Calculated properties

Ta5Te2 (I4/mmm), sheet, 2-layer-thick film by r2SCAN+D3(BJ) -> ⟨dNN⟩ 2.871 Å, thickness t measured between outermost atomic centres 21.67 Å, mean spacing of neighbouring layers 12.45 Å
In4CuAg2 (C2/m), (001) facet, 5.4 Å thick by DFT (r2SCAN) -> ⟨dNN⟩ 2.685 Å, film thickness (nucleus to nucleus) 3.186 Å, minimum interatomic distance 2.673 Å